PBE0-D3(BJ) on r²SCAN+rVV10 geometries gives the reaction Na-O + HF → Na-F + H-O of one molecule with one Na-O bond in amorphous Na2Si2O5 (lowest found in a search over such bonds) (remark: the same calculation in r2SCAN+rVV10 missed its lab check on reaction energies; a learned potential made the glass; the search is unsure in glasses with a metal) a ΔE_rxn (vs. free molecule + empty glass, negative = favourable) of -1.95 eV. r²SCAN+rVV10 with HSE06 band edges predicts that Mo in an interstitial position (Moᵢ) in rhombohedral Bi₂Se₃ (chemical potentials referenced to the elemental phases) (remark: a lower state may be missing; not checked against measurements) has a ΔH_f (E_F = E_VBM + E_g/2) of 0.56 eV and a defect charge state q (E_F at midgap) of 3 e. HSE06-D3(BJ)//r²SCAN+rVV10 gives the ligand transfer F* + Hhfac → hfac* + HF, which hands hfac to a top Al atom (originally bonded to 6 F) on sixfold-coordinated site on the α-AlF₃ (01-12) surface (cell area 1.92 nm²) (remark: not checked against measurements) an energy of the most stable bound state found, relative to the separated reactants of -2.33 eV and a ΔE_reaction, most strongly bound state found to noninteracting products of 1.45 eV. PBEsol on HSE06 geometries predicts that C on Si's site next to Cl on C's site in 4H-SiC [P63mc] (4H polytype, charge +2, spin 1/2, on the hexagonal site of Si and the quasi-cubic site of C, about Cs symmetry) has a sum of C atomic spin populations of 0.65 electrons, a sum of Cl atomic spin populations of 0.02 electrons and a sum of Si atomic spin populations of 0.33 electrons. r²SCAN+rVV10 predicts that an adsorbed Sb 3-mer on O-modified Ru(0001) (2×2 adlayer, θ = 1/4, hcp threefold sites) (remark: the slab's magnetism may be an artefact; this method missed its lab check; reactions weren't searched for, so a lower one may exist) has an energy difference E(surface bonds broken) − E(lowest intact form) of -0.03 eV. r2SCAN gives an As vacancy with added NH near the interface of Al2O3 on cation-terminated In0.5Ga0.5As(001) (2.0 Å into In₀.₅Ga₀.₅As from interface 1 (cation-terminated top (001) face of In₀.₅Ga₀.₅As, in contact with Al₂O₃)) (remark: one site in one model; this method missed its lab check) a N-H bond distance, charge state +1 of 1.028 angstrom, a harmonic N-H bond-stretching frequency, q = +1 of 3349 cm-1, an anharmonic N-H stretch wavenumber, charge state +1 of 3192 cm-1, a harmonic N–²H stretching frequency, charge state +1 of 2447 cm-1 and an anharmonic N-D LVM wavenumber, q = +1 of 2363 cm-1. PBEsol gives a step kink (step edge ∥ [001]) on the (110) surface of Ta [Im-3m, cubic] (derived from the unreconstructed high-index (10 5 -1) face with one kink every 8.2 Å and 7.0 Å wide terraces) a reduction in kink energy due to relaxation of 23 meV and a broken-bond count per kink (kinked minus straight step, neighbour cut-off 3.41 Å) of 1. PBEsol ΔSCF on r²SCAN+rVV10 geometries gives an O atom (in C12H10Co2O6; bonded to C; one of 4 alike) of reacted dicobalt hexacarbonyl tert-butylacetylene (rearranged) on bare Al(111) surface (coverage 0.91 × 10¹⁴ cm⁻²) (remark: its lab check passed, but had no case like this; other products may be lower) an O 1s core-level binding energy (CLBE, Fermi-level reference, aligned to one measured peak) of 532.93 eV. r2SCAN predicts that an O atom (bonded to 2 In, 1 Ga and 1 Zn; 3.61 Å from the defect) at an O vacancy with one H 4.2 Å away (charge -1; as H on metal; the missing O was bonded to 2 In and 2 Ga; the metals nearest to the vacant site are In at 1.6 Å, Zn at 1.8 Å, Ga at 1.9 Å, Ga at 3.1 Å and Ga at 3.6 Å) in amorphous In-Ga-Zn oxide (In:Ga:Zn = 2:3:1) (remark: not checked against measurements; a learned potential made the glass; it may ionize in a larger cell; metals trap two of the electrons, and in HSE06 such forms are almost never as stable as charge +1; without the cell's charged background, about 0.2 eV higher per unit of positive charge; with the core hole its sign may differ) has an initial-state ΔBE(O 1s) vs. the O mean in the defect-free film of -0.49 eV and an O 1s binding energy shift without final-state effects, relative to the same atom in the absence of the defect of 0.12 eV. ωB97M-V/C-PCM//B3LYP-D4 predicts that Si-N bond scission by aqueous H₃PO₄ in SiF₃-NHSiH₃ (a model cluster for Si3N4) (4 extra explicit H2O, [etchant] = 1 M, associative pathway) (remark: this method missed its lab check; in ωB97M-V/SMD it lies below a neighboring minimum, so is no barrier from that side) has a ΔG_TS4 relative to the sum of the isolated reactants (H transfer, T = 25 °C) of -28.6 kJ mol⁻¹. r2SCAN predicts that an O atom (bonded to 3 In and 1 Zn; 3.59 Å from the defect) at interstitial H (charge -1; as a hydroxyl; nearest metals Zn at 2.5 Å, In at 2.7 Å, Zn at 2.7 Å, Zn at 2.8 Å and In at 3.1 Å) in amorphous InGaZnO_x (In/Ga/Zn molar ratio 2/1/3) (remark: such values missed their lab check; a learned potential made the glass; metals trap two of the electrons, and in HSE06 such forms are almost never as stable as charge +1; includes a lasting rearrangement of the glass) has a C_Q (e²qQ/h) of ¹⁷O of 2.26 MHz and an asymmetry parameter η of the electric field gradient tensor of 0.41. r2SCAN predicts that interstitial F diffusion along the (011) twin boundary in C54-type TiSi₂ (with a the shortest axis and c the longest) (remark: not checked against measurements; some host atoms leave their sites in the lowest form) has a lowest activation energy for migration along the boundary minus that in the bulk of 0.87 eV and a migration barrier in the easiest direction minus the bulk's, plus the segregation energy of -0.24 eV. HISS predicts that C on O's site next to a vacancy of O in α-quartz SiO2 [P3221] (net spin 1 μB at charge +3 and 0 μB at charge +2, in a metastable form at charge +2) (remark: one charge is never the lowest (negative U); a lower electronic state was found; the pair isn't bound at some charges; an unsure charge correction; this method missed its lab check) has an ε(+2/+3) − E_v of 3.01 eV and an E_c − ε(+2/+3) of 5.96 eV. r²SCAN ΔSCF on HSE06 geometries predicts that an added F atom (bonded to 1 Zn at 2.16 Å and 2 Hf at 2.25 to 2.50 Å; at the interface) at an O vacancy with added 2 F (charge 0; 0.2 Å into the amorphous HfO2 from the interface) in a stack of bilayer of a-HfO₂ on top of a-InGa₃Zn₂O₈ (remark: atoms' shifts narrowly missed their lab check; one small model of the interface; includes a wider rearrangement of the stack; a lower structure may be missing) has a core-level F 1s binding energy (on a scale that puts the mean O 1s line of the amorphous HfO2 at 531 eV, calibrated to one measured line of each element) of 685.32 eV. HSE06 on r²SCAN+rVV10 geometries gives a free-standing (010) slab of polar orthorhombic (Pca21) HfO₂ with 6 cation layers (c as the polar axis, 2 surface oxygen exchanged one-for-one for NH on each side per 26 Å² cell) (remark: not checked against measurements; sensitive to the arrangement of H; the k-mesh can miss a band edge) a bulk-referenced electron affinity (average of the two surfaces) of 0.73 eV. r²SCAN+rVV10 gives the reaction NH2N(CH3)2(g) → NH2* + N(CH3)2* (dissociative adsorption; NH2 goes to the In rest atom and N(CH3)2 to the In adatom) at an adatom and the nearest rest atom (bare In and bare In) on clean InN(0001)-2×2 with In adatoms (1.30 nm² cell) (remark: not checked against measurements; its electronic state is in doubt; the surface has already gained unpaired spins) an E_ads before reaction (negative = bound) of -1.58 eV.